First-principles data

O8SiTi3 (Immm, orthorhombic)
functional: HSE06
remark: doubtful: it includes the strain energy of another functional's geometry
enthalpy of mixing ΔH_mix from the P42/mnm end members TiO2 and SiO2: 47.64 meV/atom